First-principles data

compound	system	functional	mixing enthalpy ΔH_mix with respect to W2Te3S and Nb2Te3S in the same 2D structure [meV/atom]
NbWTe3S	nanosheet	SevenNet-0 (machine-learned potential)	11.50